| compound | space group | system | theory | remark | result |
|---|---|---|---|---|---|
| CsK2Ho(PO4)2 | P-3m1 | K vacancy | r2SCAN with HSE06 band edges | further charges may be stable | zero-phonon transition energy for electron capture by the q = 0 defect 5.19 eV; Franck–Condon relaxation energy on electron trapping by the 0 charge state 1.39 eV; average phonon energy for electron capture in charge state 0 83 meV; classical barrier for electron capture by multiphonon emission at a center of charge 0 2.61 eV; free-to-bound emission peak (radiative electron capture, initial q = 0) 3.80 eV; spectral width of the emission at T = 300 K (e⁻ capture, initial q = 0) 0.83 eV |
| rutile germanium dioxide | - | nitrogen at the oxygen position | HSE06 | - | zero-phonon line for hole capture in charge state -1 2.26 eV; reorganisation energy λ for hole capture by a centre of charge -1 1.14 eV; mean phonon energy E_ph for capture of a hole by the -1 charge state 69 meV; lower bound to the Huang-Rhys S factor for hole capture at a centre in charge state -1 16.4; classical barrier ΔE_b for non-radiative hole capture in the -1 charge state 0.28 eV; free-to-bound emission peak (radiative hole capture, initial q = -1) 1.12 eV |
| Al₂SiO₅ | No. 58 | magnesium at the aluminum position, atomic position 4e: 0, 0, 0.24 | r2SCAN with HSE06 band edges | further charges may be stable | zero-phonon transition energy for electron capture by the q = 0 defect 4.57 eV; Franck–Condon relaxation energy on electron trapping by the 0 charge state 1.47 eV; average phonon energy for electron capture in charge state 0 81 meV; lower bound on the HR factor for electron capture at charge 0 18.2; classical barrier for electron capture by multiphonon emission at a center of charge 0 1.63 eV; free-to-bound emission peak (radiative electron capture, initial q = 0) 3.10 eV |
| HfZr3O8 | I-42m | Hf on Zr's site, site 4d at 0 0.5 0.25 | r2SCAN with HSE06 band edges | Its formation energy is below zero at every Fermi level, so either the crystal takes up this defect in bulk, or a competing phase that would limit it isn't listed | zero-phonon transition energy for electron capture by the q = +2 defect 4.14 eV; Franck–Condon relaxation energy on electron trapping by the +2 charge state 3.46 eV; average phonon energy for electron capture in charge state +2 68 meV; lower bound on the HR factor for electron capture at charge +2 50.6; classical barrier for electron capture by multiphonon emission at a center of charge +2 0.03 eV |